DFT results

Q: What does r²SCAN+rVV10, for the best-conducting or the mean polarisation give for In3Se4 (R-3m) (wavelength: 633, thickness: 10)?
A: The interband onset energy (interband ε₂ = 1, best-conducting or average polarisation) is 1.10 eV.

Task: estimate the r²SCAN+U result for V5Nb3O20 (P4/n).
Answer: ε_∞ 5.15, lowest optic-mode frequency ω_opt,min 50 cm^-1, highest zone-centre vibrational frequency including the LO shift 1038 cm^-1, maximum principal value of the vanadium Born effective charge tensor 8.94 e and highest principal index of refraction 2.38